Simulation summary

Q: What does r2SCAN+rVV10 give for Ti(OiPr)4 adsorbed on bare β-Si3N4(0001) (adsorbed without dissociation, 0.67/nm²) (remark: the surface is metastable, as it has a lower form)?
A: The deformation energy of the surface is 1.35 eV, the deformation energy of the adsorbate is 2.77 eV, the interaction energy of adsorbate and substrate frozen in their adsorbed geometries is -10.36 eV and the change in nonlocal dispersion energy on adsorption is -1.18 eV.

Task: estimate the r2SCAN+rVV10 result for CF2 adsorbed at the bare (100) facet of NiO (adsorbed without dissociation, 0.73/nm²) (remark: no Hubbard U).
Answer: deformation energy of the surface 0.77 eV, deformation energy of the adsorbate 0.36 eV, interaction energy of adsorbate and substrate frozen in their adsorbed geometries -2.97 eV, change in nonlocal dispersion energy on adsorption -0.22 eV, change in zero-point energy upon adsorption 0.09 eV and harmonic wavenumber of the highest-frequency adsorbate mode 1015 1/cm

Q: What does r2SCAN+rVV10 give for EtOH adsorbed on bare anatase TiO2(001) (adsorbed without dissociation, 0.78/nm²) (remark: the real surface's reconstruction is left out; the surface is metastable, as it has a lower form; at best metastable, as a reacted form is lower in r2SCAN+rVV10; a bond of the surface opens)?
A: The deformation energy of the surface is 0.44 eV, the deformation energy of the adsorbate is 0.05 eV, the interaction energy of adsorbate and substrate frozen in their adsorbed geometries is -1.68 eV and the change in nonlocal dispersion energy on adsorption is -0.18 eV.

Q: What does r2SCAN+rVV10 give for MoCl5 adsorbed on bare bixbyite In2O3(111) (coverage 0.56 per nm², intact) (remark: partly dissociated, with a bond stretched by over 18%; at best metastable, as a reacted form is lower in r2SCAN+rVV10; a bond of the surface opens)?
A: The deformation energy of the surface is 2.51 eV, the deformation energy of the adsorbate is 2.29 eV, the interaction energy of adsorbate and substrate frozen in their adsorbed geometries is -7.93 eV, the change in nonlocal dispersion energy on adsorption is -0.59 eV, the change in zero-point energy upon adsorption is 0.03 eV and the harmonic wavenumber of the highest-frequency adsorbate mode is 752 1/cm.

Task: estimate the r2SCAN+rVV10 result for SiH3(NiPr2) adsorbed on the clean La2O3(0001) surface of the hexagonal phase (adsorbed without dissociation, 0.83/nm²).
Answer: deformation energy of the surface 0.38 eV, deformation energy of the adsorbate 2.01 eV, interaction energy of adsorbate and substrate frozen in their adsorbed geometries -3.54 eV and change in nonlocal dispersion energy on adsorption -0.58 eV

Task: estimate the r2SCAN+rVV10 result for InMe3 adsorbed on bare amorphous HfO2 (adsorbed without dissociation, 0.84/nm²) (remark: one small patch, and a learned potential made the glass; at best metastable, as a reacted form is lower in r2SCAN+rVV10).
Answer: deformation energy of the surface 0.98 eV, deformation energy of the adsorbate 1.23 eV, interaction energy of adsorbate and substrate frozen in their adsorbed geometries -4.07 eV and change in nonlocal dispersion energy on adsorption -0.59 eV

Q: What does r2SCAN+rVV10 give for O3/m-ZrO2(-111), hydroxylated (terminal OH: 2.3 nm⁻², bridging OH: 2.3 nm⁻², H2O: 2.3 nm⁻²) (adsorbed without dissociation, 0.75/nm²)?
A: The deformation energy of the surface is 0.14 eV, the deformation energy of the adsorbate is 0.05 eV, the interaction energy of adsorbate and substrate frozen in their adsorbed geometries is -1.05 eV, the change in nonlocal dispersion energy on adsorption is -0.25 eV, the change in zero-point energy upon adsorption is 0.05 eV and the harmonic wavenumber of the highest-frequency adsorbate mode is 1153 1/cm.

Task: estimate the r2SCAN+rVV10 result for Si(OEt)4 adsorbed on GaN(0001), with NH2 on three in four of the top Ga atoms and NH3 on the rest (coverage 0.95 per nm², intact) (remark: the slab has an unscreened polarization field).
Answer: deformation energy of the surface 0.02 eV, deformation energy of the adsorbate 0.10 eV, interaction energy of adsorbate and substrate frozen in their adsorbed geometries -0.96 eV and change in nonlocal dispersion energy on adsorption -0.61 eV